When an I atom (in a molecule with no bond to the surface; bonded to C; accepting 2 H bonds from O) of intact adsorbed EtI on non-crystalline SiO₂ carrying 4.1 OH per nm² of surface (coverage 0.69 per nm²) is calculated with r²SCAN+rVV10 (remark: one small patch, and a learned potential made the glass; the surface is metastable, as it has a lower form), the interatomic distance between bonded I and C atoms is 2.19 Å, the shortest H···acceptor distance among hydrogen bonds accepted from O is 2.70 Å and the z − z(top heavy atom of the adsorbate-free surface) is 0.0 Å.